Calculated properties

Q: What does transition-state theory on r2SCAN+rVV10 give for the reaction Hf(NEtMe)4 → C12H31HfN4* + H* (by C-H scission; Hf(NEtMe)4 = tetrakis(ethylmethylamido)hafnium) at a full inhibitor layer of acetylacetone (enol) (bound by Hacac → C5H7O2* + ½ H2; 2.7 per nm²), less one molecule per cell, on W (110), bare (1.48 nm² cell, gas at 10 Pa) (remark: not checked against measurements; an unconfirmed saddle; other bonds change too; with estimated vibrations)?
A: The log10 of the reverse rate constant in s⁻¹ at 250 °C is 2.4.

Task: estimate the transition-state theory on rev-vdW-DF2//r2SCAN+rVV10 result for the reaction [C4H10O3P]* + Mo(cht)(CO)3 → [C4H10O3P]Mo(cht)(CO)2* + CO (Mo(cht)(CO)3 = tricarbonyl(cycloheptatriene)molybdenum) at a full inhibitor layer of butylphosphonic acid (bound by BuPO3H2 → PC4H10O3* + ½ H2; 5.6 per nm²), less one molecule per cell, on bare TiN(100) surface (1.78 nm² cell, gas at 10 Pa) (remark: not checked against measurements; a higher saddle may lie on the way; a spectator ligand has slipped on or left its metal; with estimated vibrations).
Answer: log10 of the reverse rate constant in s⁻¹ at 250 °C 8.9 and log10 of the reaction probability per impingement at T = 250 °C -39.7

Task: estimate the transition-state theory on rev-vdW-DF2//r2SCAN+rVV10 result for the reaction [C8H17S]* + MoCl5 → Cl* + [C8H17S]MoCl4* at a full inhibitor layer of 1-octanethiol (bound by OctSH → C8H17S* + ½ H2; 5.9 per nm²) on Mo (110), bare (1.54 nm² cell, gas at 10 Pa) (remark: not checked against measurements; from a constrained structure, not a true saddle; its electronic state is in doubt; the top may be a constrained point on the way into the layer; with estimated vibrations).
Answer: log10 of the reverse rate constant in s⁻¹ at 400 °C -9.2

Task: estimate the transition-state theory on rev-vdW-DF2//r2SCAN+rVV10 result for the reaction HfCp(NMe2)3 → C11H22HfN3* + H* (by C-H scission; HfCp(NMe2)3 = (cyclopentadienyl)tris(dimethylamido)hafnium) at a full inhibitor layer of HCOOH (bound by HCOOH → CHO2* + ½ H2; 7.6 per nm²), less one molecule per cell, on Ru (0001), bare (1.57 nm² cell, gas at 10 Pa) (remark: not checked against measurements; a product has no bond to the surface, and might desorb; an unconfirmed saddle; the inhibitors move aside, over an unknown barrier; with estimated vibrations).
Answer: log10 of the reverse rate constant in s⁻¹ at 250 °C 11.6

Q: What does transition-state theory on r2SCAN+rVV10 give for the reaction O-H* + GaCl3 → O-GaCl2* + HCl on amorphous Al₂O₃ with 7.2×10¹⁴ OH/cm² (1.11 nm² cell, gas at 10 Pa) (remark: this method missed its lab check on sticking probabilities; one patch of a glass that a learned potential made; other bonds change too; the saddle covers only part of the step; the slab has a lower form; with estimated vibrations)?
A: The log10 of the reverse rate constant in s⁻¹ at 250 °C is 10.3 and the log10 of the reaction probability per impingement at T = 250 °C is 0.0.

Q: What does transition-state theory on ωB97M-V//r2SCAN+rVV10 give for the reaction O-H* + HfCl4 → O-HfCl3* + HCl on hydroxylated m-ZrO₂(-111), bridging OH coverage 4.5 nm⁻² (1.33 nm² cell, gas at 10 Pa) (remark: r2SCAN+rVV10 missed its lab check on sticking probabilities; a higher saddle may lie on the way; an unconfirmed saddle; the saddle covers only part of the step; the saddle may be that of another motion; with estimated vibrations)?
A: The log10 of the reverse rate constant in s⁻¹ at 250 °C is 10.7 and the log10 of the reaction probability per impingement at T = 250 °C is 0.0.

Q: What does transition-state theory on optB88-vdW//r2SCAN+rVV10 give for the reaction O-H* + Ru(EtCp)(dmpd) → O-Ru(EtCp)* + Hdmpd (Ru(EtCp)(dmpd) = (2,4-dimethylpentadienyl)(ethylcyclopentadienyl)ruthenium) at a full inhibitor layer of acetic acid (bound by AcOH + OH* → C2H3O2* + H2O; 3.4 per nm²) on amorphous SiO₂ with 4.1×10¹⁴ OH/cm² (1.45 nm² cell, gas at 10 Pa) (remark: not checked against measurements; from a constrained structure, not a true saddle; one patch of a glass that a learned potential made; the slab has a lower form; with estimated vibrations)?
A: The log10 of the reverse rate constant in s⁻¹ at 250 °C is 11.2 and the log10 of the reaction probability per impingement at T = 250 °C is -12.1.

Q: What does transition-state theory on optB88-vdW//r2SCAN+rVV10 give for the reaction C6H6N* + H2 → aniline + H* at a full inhibitor layer of aniline (bound by aniline → C6H6N* + ½ H2; 5.4 per nm²) on Cu (111), bare (1.48 nm² cell, gas at 10 Pa) (remark: r2SCAN+rVV10 missed its lab check on layers' densities and losses; a higher saddle may lie on the way)?
A: The log10 of the reverse rate constant in s⁻¹ at 250 °C is 3.9 and the log10 of the reaction probability per impingement at T = 250 °C is -9.1.

Task: estimate the transition-state theory on HSE06-D3(BJ)//r2SCAN+rVV10 result for the reaction HfCl4 → HfCl3* + Cl* at a full inhibitor layer of aniline (bound by aniline + OH* → C6H6N* + H2O; 3.6 per nm²) on wurtzite CoO(0001) with 5.7 bridging OH per nm² (a model of native cobalt oxide) (1.40 nm² cell, gas at 10 Pa) (remark: not checked against measurements; from a constrained structure, not a true saddle; other bonds change too; the constraint may raise the top; with estimated vibrations).
Answer: log10 of the reverse rate constant in s⁻¹ at 250 °C 3.4

Q: What does transition-state theory on HSE06-D3(BJ)//r2SCAN+rVV10 give for the reaction O-H* + Hf(NMe2)4 → O-Hf(NMe2)3* + HNMe2 (Hf(NMe2)4 = tetrakis(dimethylamido)hafnium) at a full inhibitor layer of (dimethylamino)trimethylsilane (bound by SiMe3(NMe2) + H* → SiC3H9* + C2H7N; 2.5 per nm²) on amorphous HfO₂ with 6.7×10¹⁴ OH/cm² (1.19 nm² cell, gas at 10 Pa) (remark: not checked against measurements; a surface atom is drawn up, over an unknown barrier; one patch of a glass that a learned potential made; the top may be a constrained point on the way into the layer; with estimated vibrations)?
A: The log10 of the reverse rate constant in s⁻¹ at 250 °C is 5.9.

Task: estimate the transition-state theory on r2SCAN+rVV10 result for the reaction Si(nPr)(OMe)3 → Si(nPr)(OMe)2* + OMe* (Si(nPr)(OMe)3 = trimethoxy(propyl)silane) on bare C54-TiSi2(001) (1.57 nm² cell, gas at 10 Pa) (remark: this method missed its lab check on sticking probabilities; a lower, reacted state exists; other bonds change too; the slab has a lower form).
Answer: log10 of the reverse rate constant in s⁻¹ at 250 °C 9.8

Task: estimate the transition-state theory on r2SCAN+rVV10 result for the reaction Ru(tmm)(CO)3 → Ru(tmm)(CO)2* + CO* (with further changes of bonds; Ru(tmm)(CO)3 = tricarbonyl(trimethylenemethane)ruthenium) on clean (010) surface of orthorhombic NiSi (Pnma, b < a and b < c) (1.13 nm² cell, gas at 10 Pa) (remark: this method missed its lab check on sticking probabilities; a lower, reacted state exists; other bonds change too; the slab has a lower form).
Answer: log10 of the reverse rate constant in s⁻¹ at 250 °C 5.2

Q: What does transition-state theory on rev-vdW-DF2//r2SCAN+rVV10 give for the reaction N-H* + WOCl4 → N-WOCl3* + HCl on a-Si₃N₄ with 4.3 NH₂/nm² and 4.3 NH/nm² (1.16 nm² cell, gas at 10 Pa) (remark: this method missed its lab check on sticking probabilities; its edge-sharing tetrahedra may be unusually reactive; one patch of a glass that a learned potential made; the saddle may be that of another motion; the slab has a lower form)?
A: The log10 of the reverse rate constant in s⁻¹ at 250 °C is 12.2 and the log10 of the reaction probability per impingement at T = 250 °C is 0.0.

Q: What does transition-state theory on r2SCAN+rVV10 give for the reaction Ru(EtCp)2 → C14H17Ru* + H* (by C-H scission, on the surface's metal atoms; Ru(EtCp)2 = bis(ethylcyclopentadienyl)ruthenium) at a full inhibitor layer of (dimethylamino)trimethylsilane (bound by SiMe3(NMe2) + H* → SiC3H9* + C2H7N; 2.5 per nm²), less one molecule per cell, on Ru(0001) surface covered by disordered RuO₂ with 3.8 OH/nm² (Ru native-oxide model) (1.57 nm² cell, gas at 10 Pa) (remark: not checked against measurements; from a constrained structure, not a true saddle; one patch of a glass that a learned potential made; other bonds change too; with estimated vibrations)?
A: The log10 of the reverse rate constant in s⁻¹ at 250 °C is 11.0.